{"formula": "smithsonite (ZnCO3)", "sg": "R-3c", "case": "+1.6% biaxial strain in the (0001) plane", "xc": "DFT-r2SCAN", "electron effective mass m* [mₑ]": 0.66}